First-principles data

Sc2Pd2Ag (P4/mbm), Fe substituting for Pd, 1 in 12 | r²SCAN (remark: doubtful) | substitution energy E_sub 2.42 eV
L12 GaFe3, Au incorporated on the Fe sublattice (Au(Fe)), 1 out of 24 | r²SCAN | cell length a 3.669 Å | mean distance between the dopant and its 12 nearest neighbours 2.656 Å | relative variation of the volume per atom 2.280 %
β1-Cu3Al (Fm-3m), Hg substituting for Al, 1 in 8 | r²SCAN | cell length a 5.818 Å | mean distance between the dopant and its 8 nearest neighbours 2.602 Å | relative variation of the volume per atom 1.873 %
SnS (Cmc21), sheet, 3 layers | OFR2 | E_vac − E_VBM 4.62 eV [experiment: SnS (Pnma): ionisation energy 4.71 eV (single crystal, 300 K, XPS)]
Bi5Sb7, (010) slab, t_film ≈ 13 Å, surface ∥ parent {11-20}_hex, P replacing the outermost Sb | HISS | calculated direct band gap 0.683 eV
Ca2Ir2InSn3 (Cm), neutral Ca vacancy (next to 3 In, 3 Ir and 7 Sn), 32-atom cell, from the pure elements | HSE06 (remark: doubtful: it includes the strain energy of another functional's geometry) | E_f 2.90 eV
Nb5Ta4 (I4/mmm) | MACE-MPA-0 (machine-learned potential) | compression modulus 175 GPa
MnTi2F9 (P-3m1) | r²SCAN | largest single-site spin moment (m_max) 4.390 μ_B
Zr4Mg3 (I4/mmm), (101) surface plane, 9.1 Å slab | HSEsol | N(E) within ~0.2 eV of EF 0.769 states/eV per atom
PtY2Si3 (P6/mmm), Hf incorporated on the Y sublattice (Hf(Y)) (next to 12 Si), 1 out of 8 | GGA-PBEsol | N(E) within ~0.4 eV of EF 0.326 states/eV per atom
Ru6ZrSc5 (Immm), (001) surface plane, 6.7 Å slab | HSE06 | N(E) within ~0.2 eV of EF 0.756 states/eV per atom
Ta4Mo3 (C2/m), (100) surface, 5.1 Å film | SevenNet-l3i5 (machine-learned potential) | surface energy σ 2.26 J m-2
ZrHfS2Te2, Sb incorporated on the Te sublattice (Sb(Te)) in a sheet, Sb doping level: 8.33% | GGA-PBEsol | work function Φ 5.17 eV
Sr2Pd5P2 (P4/mmm), neutral P vacancy, 36-atom cell, from the pure elements | r²SCAN+D3(BJ)-ATM | E_f 1.86 eV
Al4RhCoIr (Amm2) | r²SCAN | mean separation ⟨d⟩ between cobalt and its 12 closest neighbors 2.626 Å
Ti6C3S2 (C2/m) | BLYP | calculated Eg 0.00 eV
Na2CaSnBr6 (R3), Li substituting for Na (site 2 of 2), 1 in 6 | r²SCAN | substitution energy E_sub 0.20 eV
NiPd2Ge4 (R-3m) | PET-OMat-S (machine-learned potential) | GH 26.86 GPa | polycrystalline Young's modulus (Hill) 74.21 GPa | single-crystal elastic constant C11 123.8 GPa | single-crystal elastic constant C12 96.12 GPa | single-crystal elastic constant C13 79.57 GPa | single-crystal elastic constant C33 190.9 GPa
WMoTe4 (Pmn21) | LDA | calculated Eg 0.00 eV
CuBaN (P42/mmc) | HSE06 | calculated widest DOS gap near the Fermi level EF 0.277 eV | calculated gap between the highest occupied and lowest unoccupied levels 0.277 eV
ZrTiAg, (100) film, about 9 Å thick | PBEsol+DMFT | largest screened d-shell local moment in the paramagnetic phase 0.823 μ_B | largest instantaneous d-shell moment m_inst 1.840 μ_B | quasiparticle mass renormalization 1.306
Ga8ZnNi6 (R-3), (0001) surface plane, 9.7 Å slab | r²SCAN | work function Φ 4.54 eV
Tl2MgSiTe4 (I-42m), (100) surface plane, 4.2 Å slab | HSE06 | electron affinity 4.26 eV
Zn3NaKO4 (Cm), neutral vacancy on the Zn sublattice (V(Zn)) (site 3 of 3), 27-atom cell, chemical potentials of the pure elements | r²SCAN | E_f 5.23 eV